DFT results

rock-salt hafnium(III) nitride (No. 225) / rSCAN / average DOS within approximately ±0.2 eV of the Fermi level 0.289 states/eV per atom / average electron speed at the Fermi level 11.37 10⁵ m/s
IrCu (No. 166), on the lattice of CoCu / PBEsol / average DOS within approximately ±0.2 eV of the Fermi level 0.927 states/eV per atom / average electron speed at the Fermi level 4.313 10⁵ m/s
Mn₃AuZn₂ (No. 65), +1.6% uniaxial strain along [001] / r2SCAN+rVV10 / average DOS within approximately ±0.2 eV of the Fermi level 0.434 states/eV per atom / spin polarization near the Fermi level -24.25 % / largest single-site spin moment (m_max) 3.824 μB
Ag₂NiSn (No. 225) / PBE / average DOS within approximately ±0.2 eV of the Fermi level 0.542 states/eV per atom / average electron speed at the Fermi level 5.982 10⁵ m/s
NiAl2 (C2/m), -2.25% biaxial strain in the (001) plane / PBE / average DOS within approximately ±0.2 eV of the Fermi level 0.333 states/eV per atom
ZnAl (No. 8), -0.5% biaxial strain in the (001) plane / PBEsol / average DOS within approximately ±0.2 eV of the Fermi level 0.317 states/eV per atom
GaAlNAs (R3m) / PBE+D3(BJ) / average DOS within approximately ±0.2 eV of the Fermi level 0.152 states/eV per atom / average electron speed at the Fermi level 4.806 10⁵ m/s
body-centered cubic molybdenum / PBE / average DOS within approximately ±0.2 eV of the Fermi level 0.628 states/eV per atom / average electron speed at the Fermi level 7.721 10⁵ m/s / polycrystalline shear modulus in the Voigt-Reuss-Hill approximation 116.6 GPa / E_Hill 304.1 GPa / stiffness matrix element C11 457.9 GPa / stiffness matrix element C12 159.3 GPa; vs experiment: shear modulus 117 GPa (297 K), Young's modulus 330 GPa (bcc), C11 463 GPa (bcc), C12 176 GPa (single crystal, 293 K, ultrasonic)
ZrReS4 (P-6m2), +0.5% biaxial strain in the (0001) plane / vdW-DF / average DOS within approximately ±0.2 eV of the Fermi level 0.513 states/eV per atom
Pb₂TiNbO₆ (No. 38) / r2SCAN / average DOS within approximately ±0.2 eV of the Fermi level 0.273 states/eV per atom
Ti₂VCN₂ (No. 164), -0.8% uniaxial strain along [0001] / optB88-vdW (remark: doubtful) / average DOS within approximately ±0.2 eV of the Fermi level 0.472 states/eV per atom
Hg₃Sb₂ (No. 224) / PBEsol (remark: doubtful) / average DOS within approximately ±0.2 eV of the Fermi level 0.426 states/eV per atom